Calculated properties

Q: What does r2SCAN give for La2MgRh2 [P4/mbm]?
A: The reflectivity at 450 nm is 56 %, the reflectivity at 550 nm is 57 %, the reflectivity at 633 nm is 56 % and the reflectivity at 650 nm is 57 %.

Q: What does r2SCAN give for ordered Y3CTe1.5Se0.5 [C2/m]?
A: The reflectivity at 450 nm is 28 %, the reflectivity at 550 nm is 31 %, the reflectivity at 633 nm is 33 % and the reflectivity at 650 nm is 32 %.

Task: estimate the r2SCAN result for V5W7 [C2/m].
Answer: reflectivity at 450 nm 55 %, reflectivity at 550 nm 55 %, reflectivity at 633 nm 58 % and reflectivity at 650 nm 58 %

Task: estimate the r2SCAN result for TiMo5Si2 [P-4m2].
Answer: reflectivity at 450 nm 57 %, reflectivity at 550 nm 61 %, reflectivity at 633 nm 59 % and reflectivity at 650 nm 59 %

Q: What does r2SCAN give for Pd2AuSn4 [R-3m]?
A: The reflectivity at 450 nm is 69 %, the reflectivity at 550 nm is 67 %, the reflectivity at 633 nm is 61 % and the reflectivity at 650 nm is 60 %.

Q: What does r2SCAN+rVV10 give for Sc5Se8 [C2/m]?
A: The reflectivity at 450 nm is 35 %, the reflectivity at 550 nm is 27 %, the reflectivity at 633 nm is 24 % and the reflectivity at 650 nm is 23 %.

Task: estimate the r2SCAN result for LaScPd4 [Cmcm].
Answer: reflectivity at 450 nm 53 %, reflectivity at 550 nm 52 %, reflectivity at 633 nm 51 % and reflectivity at 650 nm 50 %

Q: What does r2SCAN give for La2ScS3 [P-3m1]?
A: The reflectivity at 450 nm is 14 %, the reflectivity at 550 nm is 40 %, the reflectivity at 633 nm is 63 % and the reflectivity at 650 nm is 65 %.

Task: estimate the r2SCAN result for ordered CeW0.5Mo0.5N3 [P2_1/c].
Answer: reflectivity at 450 nm 42 %, reflectivity at 550 nm 42 %, reflectivity at 633 nm 42 % and reflectivity at 650 nm 41 %

Q: What does r2SCAN give for MgTi2Pt2CuZn2 [P-4m2]?
A: The reflectivity at 450 nm is 46 %, the reflectivity at 550 nm is 57 %, the reflectivity at 633 nm is 59 % and the reflectivity at 650 nm is 59 %.

Task: estimate the r2SCAN result for Ta4Mo3 [C2/m].
Answer: reflectivity at 450 nm 53 %, reflectivity at 550 nm 55 %, reflectivity at 633 nm 56 % and reflectivity at 650 nm 57 %

Q: What does r2SCAN give for HfNbC2 [P4/mmm]?
A: The reflectivity at 450 nm is 39 %, the reflectivity at 550 nm is 33 %, the reflectivity at 633 nm is 30 % and the reflectivity at 650 nm is 31 %.

Q: What does r2SCAN give for Cu4Ag [Pmmn]?
A: The reflectivity at 450 nm is 60 %, the reflectivity at 550 nm is 68 %, the reflectivity at 633 nm is 75 % and the reflectivity at 650 nm is 78 %.

Q: What does r2SCAN give for Ca4Al5 [P63/mmc]?
A: The reflectivity at 450 nm is 55 %, the reflectivity at 550 nm is 56 %, the reflectivity at 633 nm is 57 % and the reflectivity at 650 nm is 57 %.

Task: estimate the r2SCAN result for Au2ZnSn2 [P2_1/m].
Answer: reflectivity at 450 nm 74 %, reflectivity at 550 nm 76 %, reflectivity at 633 nm 81 % and reflectivity at 650 nm 81 %

Task: estimate the r2SCAN result for YFe4B [P6/mmm].
Answer: reflectivity at 450 nm 53 %, reflectivity at 550 nm 56 %, reflectivity at 633 nm 58 % and reflectivity at 650 nm 59 %